Formula, Symmetry, Theory, Remark, ΔEf [eV per atom]
Ti2IrAl, P4/mmm, PBE, doubtful: it includes the strain energy of another functional's geometry, -0.56
ZrWTi2Ge4, I-4m2, r²SCAN, -, -0.25
CsAu3Te2, P-3m1, WC, -, -0.32
ZrC2, P6/mmm, r²SCAN, -, 0.66
WAl5, P6322, LDA, -, -0.17
InBP2, R3m, PET-OMAD-S (machine-learned potential), -, 0.12
InBN2, P-4m2, PET-MAD-S 1.6 (machine-learned potential), -, -0.09
AlIn2N2P, I-4m2, SevenNet-0 (machine-learned potential), doubtful: it relaxed to a cell whose proportions differ from the given one's by over 8%, -0.25
Rb3AgBr4, Pm-3m, PBEsol, -, -1.38
molybdenum diphosphide, P6/mmm, PBEsol, -, 0.36
B2NP, Cm, r²SCAN+rVV10, doubtful: it includes the strain energy of another functional's geometry, -0.45
SrAg2Sn2, I4/mmm, r²SCAN, -, -0.39